At the HSE level, MgBe3Se4 (P-43m) (remark: doubtful: it includes the strain energy of another functional's geometry) shows an energy of mixing ΔE_mix (reference states: MgSe and BeSe, both in space group F-43m) of 77.06 meV/atom. According to r2SCAN+D3(BJ)-ATM, Ag5Sn (R32) (+2.4% biaxial strain in the (10-10) plane) has an atomic volume of 18.4 A^3/atom. According to HSE, Hg6MgSe5Te2 (R3m) has a computed band-gap energy of 0.00 eV. According to GLLB-SC, N2W (Fd-3m) (biaxial ε∥ = +1.2%, (001) plane) has a computed band-gap energy of 1.57 eV. At the HSE level, InNiRuZr (F-43m) shows an atomic volume of 16.1 A^3/atom. According to GGA-PBEsol, RhZnSn (F-43m) (on the lattice of AgZnSn) has an electron-phonon coupling constant λ of 0.569 and an electron mean free path (EMFP) at 300 K of 6.487 nm. At the HSE level, HgN2 (C2/m) (remark: doubtful: it includes the strain energy of another functional's geometry) shows an E_form of 0.07 eV per atom. According to r²SCAN, B2 RuAl (Pm-3m) (+1.5% biaxial strain in the (110) plane, other dimensions held) has an average distance from each atom to its closest neighbor of 2.595 angstrom, a shortest bond length from Ru to its first coordination sphere of 2.595 angstrom and a longest Ru bond length in the first coordination shell of 2.621 angstrom.